| compound | symmetry | case | functional | remark | result |
|---|---|---|---|---|---|
| Y4N2S3 | Pnnm | C substitutional on N | r²SCAN with HSE06 band edges | - | (+2/+3) thermodynamic transition level above the valence band edge 0.93 eV; (+2/+3) thermodynamic transition level below the conduction band edge 1.20 eV; (+1/+2) thermodynamic transition level above the valence band edge 1.23 eV; (+1/+2) thermodynamic transition level below the conduction band edge 0.90 eV; (-1/+1) thermodynamic transition level above the valence band edge 1.88 eV; (-1/+1) thermodynamic transition level below the conduction band edge 0.25 eV |
| Cu5O4(PO4)2(120) | P-1 | a half-occupied layer of O termination above O, a half-occupied layer of O and CuO2P | DFT-r2SCAN | - | depth of empty surface states below the conduction band minimum 0.18 eV; average surface stress (f_xx + f_yy)/2 (positive in tension) 0.7 N/m |
| CuFeCr4S8 | F-43m | (311) surface, ending in 2 S (out of 3 S) over S and Fe | DFT-r2SCAN | - | workfunction 5.43 eV |
| Ag2CdSnS4 | Pc | In on Cd's site | r²SCAN+rVV10 with HSE06 band edges | - | (0/+1) thermodynamic transition level above the valence band edge 1.56 eV; (0/+1) thermodynamic transition level below the conduction band edge 0.02 eV |
| scheelite-type HfGeO4 | - | Al substitutional on Hf | r²SCAN with HSE06 band edges | - | (+2/+3) thermodynamic transition level above the valence band edge 0.99 eV; (+2/+3) thermodynamic transition level below the conduction band edge 5.23 eV; (-1/0) thermodynamic transition level above the valence band edge 1.23 eV; (-1/0) thermodynamic transition level below the conduction band edge 4.98 eV |
| CuO(201) | P4_2/mmc | Cu termination above O, from the bulk band edges | DFT-HSE06 | - | CBM depth below vacuum 4.00 eV |
| MgZnS2 | P-4m2 | Li substitutional on Mg | r²SCAN with HSE06 band edges | - | FWHM at room temperature of the luminescence from electron capture by a centre of charge 0 0.43 eV |
| BaSnS3 | Pnma | self-localized electron | r²SCAN+rVV10 | no self-trapped carrier was found | E_ST 0.00 eV |